Calculated properties

unsupported (101) thin film of I41/amd anatase TiO2 with a thickness of 6 metal-atom layers, 2×1 cell, bare faces, 2 gallium in place of titanium and 1 oxygen vacancy per 39 Å² cell, dopants in the first cation layer from the surface by r2SCAN+rVV10 (remark: not checked against measurements) → mean effective coordination number of Ga 4.45, mean bond length of Ga 1.891 Å, mean Bader charge of Ga 1.93 e, shortest distance from Ga to Ga 2.77 Å, shortest distance from Ga to O vacancy 2.16 Å, mean change in the bond vectors far from the dopants 0.01 Å